First-principles data

According to HSE06 (relaxed in HSE06), interstitial F in amorphous In-Ga-Zn-O with an In:Ga:Zn atomic ratio of 1:1:2 (at a site where it rests at charge -1 as a fluoride ion, with F bonded to Zn at 2.18 Å, Zn at 2.19 Å, In at 2.35 Å, Zn at 2.37 Å, Fermi level at the conduction band minimum, against ½F2) (remark: a learned potential made the glass; not checked against measurements; one site in one model) has an E^f (q = -1) of -3.14 eV.

At the optB88-vdW//rev-vdW-DF2 level, COOH adsorbed on Mo(321) precovered with 1.2 C6H6 per nm² (1.67 nm² cell) (remark: the same calculation in rev-vdW-DF2 missed its lab check on clean surfaces) shows a formation energy referenced to gas-phase H$_2$O, CH$_4$ and H$_2$ of 0.26 eV.

According to DD-PBE0, one F atom replacing one O atom in a-InGaZnO$_4$ cooled at a rate of 270 K ps⁻¹ (O site with bond lengths of 1.90, 2.04 Å (O–Ga) and 2.12, 2.30 Å (O–In) before defect formation, ε$_F$ at the CBM, μ = ½E(F$_2$) and ½E(O$_2$)) (remark: a learned potential made the glass; not checked against measurements; one site in one model; includes a lasting rearrangement of the glass) has an E^f (q = +1) of -0.56 eV.

According to RPBE//rev-vdW-DF2, CFCCHC(CF$_2$)O on the (101) face of Al/Cu-terminated θ-CuAl$_2$ (remark: the same calculation in rev-vdW-DF2 missed its lab check; the surface itself rearranges) has a reaction energy of formation from gaseous H$_2$O, CH$_4$, HF and H$_2$ of 10.99 eV.

According to optB88-vdW//rev-vdW-DF2, BHN(C(CH$_3$)(NCH$_3$))(CH$_3$) on Ru(10-11) (remark: the same calculation in rev-vdW-DF2 missed its lab check; some starts fell apart, so it may be short-lived) has a reaction energy of formation from gaseous BH$_3$, NH$_3$, CH$_4$ and H$_2$ of -0.15 eV.

According to r²SCAN+rVV10//rev-vdW-DF2, CH$_3$CHI adsorbed on a (111) rhodium surface already carrying 1.9 acetylacetonate groups per square nanometer (1.57 nm² cell, acac: acetylacetonate) (remark: the same calculation in rev-vdW-DF2 missed its lab check on clean surfaces; the slab's lower magnetic state isn't used) has a formation energy referenced to gas-phase CH$_4$, HI and H$_2$ of 0.52 eV.

According to RPBE//rev-vdW-DF2, Ni(tmeda) adsorbed on Al-terminated NiAl(100) (tmeda: tetramethylethylenediamine) (remark: the same calculation in rev-vdW-DF2 missed its lab check) has an E$_f$ (vs. Ni(s), CH$_4$(g), NH$_3$(g), H$_2$(g)) of 6.34 eV.

According to RPBE//rev-vdW-DF2, Mo(NH$_3$)I$_3$(ads) on β-Mo$_2$N(001) (Mo/N-term.) (remark: the same calculation in rev-vdW-DF2 missed its lab check; close to its periodic image, so may depend on the cell's size; some starts fell apart, so it may be short-lived) has an E$_f$ (vs. Mo(s), HI(g), NH$_3$(g), H$_2$(g)) of -3.51 eV.

According to optB88-vdW//rev-vdW-DF2, CH2CH2OH adsorbed on Ir(111) precovered with 1.9 (EtCp) per nm² (1.61 nm² cell) (remark: the same calculation in rev-vdW-DF2 missed its lab check on clean surfaces) has a formation energy referenced to gas-phase CH$_4$, H$_2$O and H$_2$ of 1.29 eV.

According to HSE06 hybrid DFT, O_i near the a-Al$_2$O$_3$/a-SiO$_2$ interface (2.6 Å into the amorphous Al2O3 from interface 1, bonded to 1 Al + 1 Si at charge +1, bonded to 1 Al + 1 Si at charge -2, Fermi level at the VBM of amorphous Al2O3, against O2 molecules) (remark: one site in one model; includes a wider rearrangement of the stack; the defect moves or rebonds away from this site; not converged with the cell's size; an unsure charge correction; its depth differs with its charge; not checked against measurements) has a defect formation energy E$_f$ for q = -2 of 3.71 eV.

At the r2SCAN meta-GGA level, O_i near the a-HfO$_2$/a-In$_2$O$_3$ interface (1.1 Å into the amorphous In2O3 from interface 2, bonded to 2 In + 1 O at charge +2, bonded to 1 Hf + 3 In at charge -2, Fermi level at the VBM of amorphous In2O3, against O2 molecules) (remark: one site in one model; includes a wider rearrangement of the stack; the defect moves or rebonds away from this site; not converged with the cell's size; not checked against measurements) shows a defect formation energy E$_f$ for q = 0 of 0.80 eV and a defect formation energy E$_f$ for q = -1 of 2.17 eV.

At the RPBE//rev-vdW-DF2 level, Co(CH3C(O)CC(CH3)O)(acac)2 adsorbed on Co/Si-terminated CoSi2(110) (acac: acetylacetonate) (remark: the same calculation in rev-vdW-DF2 missed its lab check; some starts fell apart, so it may be short-lived) shows an E$_f$ (vs. Co(s), CH$_4$(g), H$_2$O(g), H$_2$(g)) of 19.99 eV.

According to rev-vdW-DF2, CH$_2$CHC on Si/Ti-terminated Ti$_5$Si$_3$(0001) (remark: this method missed its lab check; the program warned about an electronic state) has an energy of formation from CH$_4$(g) and H$_2$(g) of 2.04 eV.

According to r²SCAN+rVV10//rev-vdW-DF2, atomic Si adsorbed on Si-terminated tetragonal WSi2(112) precovered with 14.5 Si per nm² (1.24 nm² cell) (remark: the same calculation in rev-vdW-DF2 missed its lab check on clean surfaces; the search may have missed a lower arrangement of the layer) has an energy of formation from SiH$_4$(g) and H$_2$(g) of -0.17 eV and a coverage-induced change in adsorption energy from the clean surface (positive if weaker) of -0.11 eV.

At the rev-vdW-DF2 level, Al(acac)Cl adsorbed on Al-terminated Ni2Al3(10-11) (acac: acetylacetonate) (remark: this method missed its lab check) shows an energy of formation from Al(s), CH$_4$(g), H$_2$O(g), HCl(g) and H$_2$(g) of 0.06 eV.

According to r2SCAN meta-GGA, interstitial H in non-crystalline Ga-Sn oxide of metal ratio Ga:Sn = 1:1 (mean over sites, Fermi level at the conduction band minimum, against ½H$_2$) (remark: a learned potential made the glass; not checked against measurements) has an E^f (q = +1) of -1.02 eV and an E$_f$ (q = -1, hydride only at q = -1) of 1.38 eV.

According to HSE06 hybrid DFT, a Si monovacancy in the vicinity of the Si$_{0.75}$Ge$_{0.25}$(110)/SiO$_2$ interface with Si$_{0.75}$Ge$_{0.25}$ biaxially strained to the Si lattice parameter (d = 6.5 Å from interface 2 into Si$_{0.75}$Ge$_{0.25}$, Ge_2Si_2 coordination, Fermi level at the Si$_{0.75}$Ge$_{0.25}$ valence-band maximum, Si reference) (remark: one site in one model; the defect moves or rebonds away from this site; not checked against measurements) has a defect formation energy E$_f$ for q = -3 of 5.99 eV.

According to HSE06 hybrid DFT, V_Ga near the interface of Al$_2$O$_3$ on Ga-terminated GaAs(001) (0.1 Å into the GaAs from interface 1, the upper cation-terminated (001) face of GaAs against Al2O3, at a site bonded to 2 As + 3 O, Fermi level at the VBM of GaAs, against α-Ga) (remark: one site in one model; includes a wider rearrangement of the stack; not converged with the cell's size; a hybrid's energy for a metal is a doubtful reference; not checked against measurements) has a defect formation energy E$_f$ for q = 0 of 3.06 eV, a defect formation energy E$_f$ for q = -2 of 3.95 eV and a defect formation energy E$_f$ for q = -3 of 4.51 eV.